Q: What does MS1 give for MgRh₂O₆ (P3̄1m, #162)?
A: The calculated E_gap is 0.00 eV.

Task: estimate the HSE result for BeZnPb₂N₄ (I4̄, #82).
Answer: calculated E_gap 0.41 eV

Q: What does HSE give for Sr2Si3Ge (Pmm2)?
A: The calculated E_gap is 0.00 eV.

Task: estimate the HISS result for IrNi (P4/mmm, #123).
Answer: calculated E_gap 0.00 eV

Task: estimate the HSE result for Ti₃Hf (Amm2, #38).
Answer: calculated E_gap 0.00 eV

Task: estimate the GGA-PBEsol result for Sc₃P₂Se (Immm, #71) (on the lattice of Sc3As2Se).
Answer: calculated E_gap 0.00 eV

Q: What does r²SCAN give for Al₃N₂P (Imm2, #44) (-1.6% biaxial strain in the (001) plane)?
A: The calculated E_gap is 0.00 eV.

Task: estimate the SOGGA result for MgHg₂Te₃ (I4̄m2, #119).
Answer: calculated E_gap 0.16 eV

Task: estimate the rVV10 result for AuSeO3 (P-1).
Answer: calculated E_gap 0.45 eV

Q: What does DFT-LDA give for CrB-type NiB (+1.5% shear strain between [010] and [100])?
A: The calculated E_gap is 0.00 eV.
When unstrained NiB (Cmcm) is measured, the band gap is 0 eV (metallic, no gap).

Task: estimate the HSE result for InB₅P₄As₂ (P3m1, #156).
Answer: calculated E_gap 0.00 eV

Task: estimate the DFT-LDA result for RbAgBr₂ (P4/nmm, #129) (on the lattice of CsAgBr2).
Answer: calculated E_gap 1.05 eV

Q: What does TM give for Mg₂RhAu₄ (I4/mmm, #139)?
A: The calculated E_gap is 0.00 eV.

Q: What does HSE give for CsLaTl₂I₆ (R3, #146)?
A: The calculated E_gap is 3.92 eV.

Task: estimate the SCAN result for Ta₃NbC₂ (Pm, #6).
Answer: calculated E_gap 0.00 eV

Task: estimate the HSE result for InCrO₂ (R3̄m, #166) (+1.5% biaxial strain in the (11-20) plane, other dimensions held) (remark: doubtful).
Answer: calculated E_gap 0.55 eV

Task: estimate the PBEsol+DMFT result for CoGa₂ (P4/mmm, #123) (-1% biaxial strain in the (110) plane).
Answer: calculated E_gap 0.00 eV

Q: What does GGA-PBEsol give for Cs₃RbCu₂P₂ (Pm, #6)?
A: The calculated E_gap is 0.69 eV.

Q: What does vdW-DF2 give for Rh₂PdZn₃ (P4/mmm, #123) (-0.5% biaxial strain in the (100) plane)?
A: The calculated E_gap is 0.00 eV.

Task: estimate the HSE result for In₃Al₂P₂As₃ (R3m, #160).
Answer: calculated E_gap 1.37 eV

Task: estimate the HSE06+D3(BJ) result for CH₅NO₂ (Pc, #7) (at 2 GPa).
Answer: calculated E_gap 6.34 eV

Task: estimate the PBEsol+D3(BJ) result for SiSe₂ (I4̄2d, #122).
Answer: calculated E_gap 2.45 eV
When SiSe2 (phase not stated) is measured, the band gap is 2.4 eV.

Task: estimate the r²SCAN result for Na₂TlAsSe₄ (I4̄2m, #121).
Answer: calculated E_gap 1.63 eV

Q: What does HISS give for Zn₂CdAl₂ (I4/mmm, #139)?
A: The calculated E_gap is 0.00 eV.